DFT-r2SCAN run on Ti2TaNbCo12 (P4/mmm), -1.6% uniaxial strain along [100] finished: cell parameter along the c axis = 3.591 Å, calculated density = 9.857 g/cm^3, mean distance to the closest neighbouring atom = 2.496 Å, distance from cobalt to the closest atom in its first coordination shell = 2.483 Å, longest Co bond length in the first coordination shell = 2.553 Å, mean ε_trans = 0.553 %
DFT-r2SCAN run on Sc3Au4 (No. 139) (remark: doubtful: two programs disagree under PBEsol) finished: cell parameter along the c axis = 21.18 Å